We ran LDA on monoclinic Bi2Sb2Se3Te3 (C2/m, monoclinic) (remark: doubtful: it includes the strain energy of another functional's geometry) and found that its energy of mixing from Sb4Se3Te3 and Bi4Se3Te3 in the C2/m structure is -3.551 meV/atom.